Simulation summary

When an O atom (bonded to 1 In, 1 Ga and 1 Zn; 3.41 Å from the defect) at an O vacancy holding one H (charge -1; as H on metal; the missing O was bonded to 2 In and 1 Ga; nearest metals Ga at 1.6 Å, In at 2.3 Å, Ga at 3.3 Å, In at 3.6 Å and In at 3.7 Å) in amorphous InGaZnO4 of low density (4.75 g/cm³) is calculated with r2SCAN (remark: such values missed their lab check; a learned potential made the glass; metals trap two of the electrons, and in HSE06 such forms are almost never as stable as charge +1), the quadrupole coupling C_Q of ¹⁷O is 4.79 MHz and the field-gradient asymmetry η is 0.52.